According to transition-state theory on HSE06-D3(BJ)//r²SCAN+rVV10, the reaction Ru(tmm)(CO)3 → Ru(tmm)(CO)2* + CO (Ru(tmm)(CO)3 = tricarbonyl(trimethylenemethane)ruthenium) at a full inhibitor layer of aniline (bound by aniline → C6H6N* + H*; 1.7 per nm²) on unpassivated a-HfO$_{2}$ slab without adsorbates (1.19 nm² cell, gas at 10 Pa) (remark: not checked against measurements; an unconfirmed saddle; one patch of a glass that a learned potential made; with estimated vibrations) has an activation energy for reaction out of the adsorbed state from the Arrhenius equation at 250 °C of 2.00 eV, a base-10 logarithm of the unimolecular rate constant from the adsorbed state in s⁻¹ at 250 °C of -6.5, a log10 of the backward rate constant (s⁻¹) at 250 °C of 5.9 and a lg of the reactive collision probability at the surface at 250 °C of -16.5.